Calculated properties

Formula; Symmetry; System; Functional; Specific surface energy [J/m2]
Ga₂Ni₂La₃(0 0 1) surface; Pbcm, #57; NSP calculation; DFT-r2SCAN; 0.96